| Crystal | Case | Method | d_min(Ru_ads-Ru_surf) [Å] | Nearest surface Ru distance from adsorbate O [Å] | Nearest surface Ru distance from adsorbate C [Å] | Maximum C–C bond distance in the adsorbate [Å] | Longest Ru–O bond in the adsorbed species [Å] | Longest C–O bond in the adsorbed species [Å] |
|---|---|---|---|---|---|---|---|---|
| Ru(acetylacetonate)3 adsorbate on the Ru(101̄5) slab | acac: acetylacetonate | rev-vdW-DF2 | 2.58 | 1.98 | 2.22 | 1.52 | 2.12 | 1.39 |